Calculated properties

1. reduced-density amorphous InGaZnO$_{4}$ (ρ = 5.24 g cm⁻³), Zn atom (neighbours O at 1.97, 2.00 and 2.03 Å; H at 1.66 Å; nearest metal Zn at 2.80 Å; 1.66 Å from the defect) at interstitial H (charge -1; as H on metal; nearest metals Zn at 1.7 Å, Zn at 1.8 Å, Ga at 3.3 Å, In at 3.5 Å and In at 3.6 Å): LAK on r2SCAN geometries (remark: such values missed their lab check; a learned potential made the glass; usually not the lowest form at this charge; includes a lasting rearrangement of the glass) ⁶⁷Zn quadrupolar coupling constant C_Q -13.0 MHz, asymmetry parameter of the nuclear quadrupole interaction 0.23
2. In-Ga-Zn oxide (amorphous, 1:3:6 metal atomic ratio), Zn atom (neighbours O at 1.92, 2.00 and 2.02 Å; H at 1.61 Å; nearest metal Zn at 2.88 Å; 1.61 Å from the defect) at interstitial H (charge -1; as H on metal; nearest metals Zn at 1.6 Å, Zn at 1.6 Å, In at 2.7 Å, Zn at 3.1 Å and Zn at 3.2 Å): LAK on r2SCAN geometries (remark: such values missed their lab check; a learned potential made the glass; usually not the lowest form at this charge; includes a lasting rearrangement of the glass) ⁶⁷Zn quadrupolar coupling constant C_Q 10.8 MHz, asymmetry parameter of the nuclear quadrupole interaction 0.86
3. In-Ga-Zn oxide (amorphous, 3:1:2 metal atomic ratio), Zn atom (bonded to 4 O at 1.95 to 2.12 Å), undefected host, quenched structure no. 3: HSE06 on r2SCAN geometries (remark: such values missed their lab check; a learned potential made the glass) ⁶⁷Zn quadrupolar coupling constant C_Q 34.1 MHz
4. In-Ga-Zn oxide (amorphous, 4:2:3 metal atomic ratio), Zn atom (bonded to 4 O; to 5 O without the defect; 3.30 Å from the defect) at an O vacancy (charge +2; the missing O was bonded to 3 In and 1 Ga; nearest metals In at 2.0 Å, In at 2.4 Å, In at 2.7 Å, Ga at 2.9 Å and In at 3.2 Å): HSE06 on r2SCAN geometries (remark: such values missed their lab check; a learned potential made the glass) ⁶⁷Zn quadrupolar coupling constant C_Q 21.2 MHz
5. In-Ga-Zn oxide (amorphous, 1:1:2 metal atomic ratio), Zn atom (bonded to 4 O; 2.77 Å from the defect) at interstitial H (charge +1; as a hydroxyl; nearest metals Ga at 2.4 Å, Zn at 2.5 Å, Zn at 2.6 Å, Zn at 2.8 Å and Ga at 2.9 Å): r2SCAN (remark: such values missed their lab check; a learned potential made the glass) ⁶⁷Zn quadrupolar coupling constant C_Q 11.6 MHz, asymmetry parameter of the nuclear quadrupole interaction 0.35
6. amorphous In-Ga-Zn oxide (In:Ga:Zn = 2:1:2), Zn atom (bonded to 4 O at 1.86 to 2.11 Å), defect-free, quenched sample 4: r2SCAN (remark: such values missed their lab check; a learned potential made the glass) ⁶⁷Zn quadrupolar coupling constant C_Q -24.4 MHz, asymmetry parameter of the nuclear quadrupole interaction 0.64
7. In-Ga-Zn oxide (amorphous, 2:1:3 metal atomic ratio), Zn atom (bonded to 4 O at 1.90 to 2.17 Å), undefected host, quenched structure no. 1: r2SCAN (remark: such values missed their lab check; a learned potential made the glass) ⁶⁷Zn quadrupolar coupling constant C_Q 28.4 MHz, asymmetry parameter of the nuclear quadrupole interaction 0.53
8. amorphous GaZnO_x (Ga/Zn = 2/1), Zn atom (bonded to 4 O; to 5 O without the defect; 2.61 Å from the defect) at an O vacancy (charge 0; the missing O was bonded to 2 Ga and 2 Zn; nearest metals Ga at 1.4 Å, Ga at 1.6 Å, Zn at 2.1 Å, Zn at 2.6 Å and Ga at 3.4 Å): HSE06 on r2SCAN geometries (remark: such values missed their lab check; a learned potential made the glass) ⁶⁷Zn quadrupolar coupling constant C_Q -30.0 MHz